Simulation summary

Task: estimate the optB88-vdW//rev-vdW-DF2 result for the dissociation of adsorbed AlH(N(CH3)3) into adsorbed AlH and adsorbed N(CH3)3 on Al-terminated Ni2Al3(10-11) (remark: the same calculation in rev-vdW-DF2 missed its lab check).
Answer: reaction barrier measured from the adsorbed reactant 0.65 eV

Task: estimate the rev-vdW-DF2//r2SCAN+rVV10 result for the etch step *YF + HCl(g) → *YF-Cl + H (on 1 O), where Cl is shared with Y and Y (HCl splitting its H-Cl bond) on fluorinated cubic bixbyite Y2O3(111) (bridging F: 3.1 nm⁻²) (at a site with one Y that starts bonded to O at 2.21, O at 2.27, O at 2.30, O at 2.32, O at 2.34 and F at 2.40 Å, 1.94 nm² cell) (remark: not checked against measurements).
Answer: reaction energy ΔE_r (product relative to isolated reactants) -1.72 eV

Task: estimate the HSE06 hybrid DFT result for N on O's site near the interface of Al2O3 on Al0.25Ga0.75N(0001) (1.0 Å into the amorphous Al2O3 from interface 1, the Ga face, (0001), of Al0.25Ga0.75N against Al2O3, at a site bonded to 2 Al + 1 Ga) (remark: one site in one model; includes a wider rearrangement of the stack; not converged with the cell's size; this method missed its lab check; includes rebonding).
Answer: mass-weighted displacement ΔQ between charge states +2 and 0 15.5 amu^½ Å

Task: estimate the PBEsol on HSE06 geometries result for B on Al's site next to Be on Al's site in wurtzite AlN (space group P63mc) (charge 0, spin 1/2, about C1 symmetry, nucleus: N with 1 B at 1.60 Å and 2 Al at 1.95 to 1.96 Å, with the most spin).
Answer: ¹⁴N isotropic hyperfine coupling constant 19.9 MHz, dipolar hyperfine coupling T of ¹⁴N (A∥ = A_iso + 2T) 31.7 MHz, ¹⁴N nuclear quadrupole coupling constant 4.18 MHz and N↑ − N↓ in the atom's Voronoi cell 0.679 electrons

Q: What does r2SCAN+rVV10 give for the band of the Mo-C stretch of C bonded to Mo and O (the higher in wavenumber of 2 such; one mode per cell) at the reacting site after the step Mo(CO)6 → Mo(CO)5* + CO on hydroxylated monoclinic HfO2(-111), with 2.3 terminal OH and 2.3 bridging OH per nm² (1.3 nm² cell) (remark: not checked against measurements; the product may have lower forms)?
A: The out-of-plane IR intensity per cell is 8.1 km/mol.

Q: What does PBEsol ΔSCF on r2SCAN+rVV10 geometries give for a C atom (bonded to H and 2 C, and to Ni of the surface) of intact adsorbed CoCp2 on pristine (010) facet of Pnma NiSi (smallest lattice constant b) (adsorbed at a surface density of 0.89 × 10¹⁴ per cm²) (remark: not checked against measurements; the thin slab distorts; the surface is metastable, as it has a lower form; partly dissociated, with a bond stretched by over 18%; a bond of the surface opens)?
A: The XPS chemical shift of C 1s vs. C bonded to 4 H in CH4(g) (adsorbate-free surface work function added) is -1.86 eV.

Q: What does LAK on r2SCAN geometries give for an In atom (with a share of the trapped electrons; neighbours O at 2.10, 2.15 and 2.28 Å; H at 1.95 Å; nearest metal In at 2.89 Å; 1.83 Å from the defect) at an O vacancy with one H 3.3 Å away (charge -1; as H on metal; the missing O was bonded to 3 In and 1 Zn; the metals nearest to the vacant site are In at 1.8 Å, In at 1.9 Å, In at 2.0 Å, In at 3.4 Å and In at 3.5 Å) in In-Zn-O in the amorphous phase (In:Zn at. ratio 2:1) (remark: such values missed their lab check, which had only other elements; a learned potential made the glass; metals trap two of the electrons, and in HSE06 such forms are almost never as stable as charge +1)?
A: The ¹¹⁵In NMR quadrupolar coupling parameter C_Q is -168 MHz and the quadrupolar asymmetry parameter η_Q is 0.72.

Q: What does DD-PBE0 on HSE06 geometries give for Pt on C's site in C (space group Fd-3m) (charge +1, spin 1/2, about C3v symmetry, nucleus: C with 4 C at 1.52 to 1.54 Å, 3.65 Å from the atom with the most spin, mean of 3 alike)?
A: The ¹³C Fermi contact term a is 7.03 MHz, the anisotropic ¹³C HFC A_aniso (A∥ = A_iso + 2A_aniso) is 1.20 MHz and the N↑ − N↓ in the atom's Voronoi cell is 0.008 electrons.

Task: estimate the RPBE//rev-vdW-DF2 result for the reaction AlH(N(CH3)2)* → AlH* + N(CH3)2* on Al-terminated D023-ZrAl3(110).
Answer: reaction barrier measured from the adsorbed reactant 0.68 eV

Q: What does r2SCAN meta-GGA give for the polar Pca2₁ phase of ZrO2 with 3.12 cat.% Zn and compensating vacancies on 1.56% of O sites (+2% biaxially strained (001) film, disorder represented by a single Zr31ZnO63 SQS, concerted polarization flip, polar and spacer layers exchanging roles) (remark: not checked against measurements)?
A: The ferroelectric switching barrier is 12.6 meV per formula unit, the ΔE between final and initial polarization states, E_final − E_initial, with dopants kept on their original sites is 10.6 meV per formula unit and the half the switched polarization along c is 37.8 μC/cm².

Q: What does LAK on r2SCAN geometries give for a Zn atom (bonded to 4 O; 3.76 Å from the defect) at interstitial H (charge +1; as a hydroxyl; nearest metals Zn at 2.5 Å, Ga at 2.5 Å, Zn at 2.5 Å, Zn at 2.6 Å and Ga at 2.8 Å) in amorphous Ga-Zn oxide (Ga:Zn = 1:1) (remark: such values missed their lab check; a learned potential made the glass; includes a lasting rearrangement of the glass)?
A: The nuclear quadrupole coupling constant C_Q of ⁶⁷Zn is -18.0 MHz.

Task: estimate the r2SCAN with HSE06 band edges result for a Sc dopant on a Zn site (Sc_Zn) in zinc-blende ZnS (at the chemical-potential limit giving the lowest formation energy, Δμ(Sc) = -2.56 eV, Δμ(Zn) = 0 eV (elemental references)) (remark: not checked against measurements).
Answer: formation energy at the VBM for charge state +1 -0.96 eV, formation energy at the VBM for charge state -1 5.62 eV and formation energy with the Fermi level at midgap 0.73 eV